formula  case  theory  remark  quadrupole coupling constant e²qQ/h for ⁵¹V [MHz]  EFG asymmetry (V$_{xx}$ − V$_{yy}$)/V$_{zz}$
4H-silicon carbide  complex formed by a C monovacancy and substitutional vanadium on the Si site, 4H polytype, charge +2, spin 1/2, on the hexagonal site of C and the quasi-cubic site of Si, about Cs symmetry, nucleus: V with 3 C at 1.93 to 2.06 Å, part of the defect and with the most spin  HSE06  not checked against measurements  5.34  0.07